Computed values

Ba₃Mn₂As₂Te₂ in R3̄m by r2SCAN+rVV10 → density ρ 5.27 g/cm^3, signed distance to the hull of all other phases (positive above) 118 meV/atom, cohesion energy 4.12 eV/atom
Ag2Ge2RuS5 in P21/c by r2SCAN+rVV10 → ΔE_f -0.28 eV/atom